Calculated properties

Crystal & System & Theory & Mg-C distance (center to ligand) [Å] & C-Mg-C angle [degrees] \\
\hline
gaseous Mg(iPr)2 & name: diisopropylmagnesium & ωB97X-D3(BJ) & 2.106 & 178 \\